Crystal, Symmetry, System, Functional, Remark, Result
β-Ni₃Sb, -, r2SCAN structure, r2SCAN meta-GGA, the lattice has imaginary phonons at 295 K in one or more functionals, ballistic conductance per area (across the (001) plane) 1.14 ×10¹⁵ S/m²; ballistic conductance per area (across the (110) plane) 1.08 ×10¹⁵ S/m²; ballistic conductance per area (across the (111) plane) 1.11 ×10¹⁵ S/m²
YMgGa, P-62m, r2SCAN structure, LAK, -, ballistic conductance per area (across the (0001) plane) 0.111 ×10¹⁵ S/m²; ballistic conductance per area (across the (10-10) plane) 0.0541 ×10¹⁵ S/m²; ballistic conductance per area (across the (11-20) plane) 0.0525 ×10¹⁵ S/m²; ballistic conductance per area (across the (10-11) plane) 0.0988 ×10¹⁵ S/m²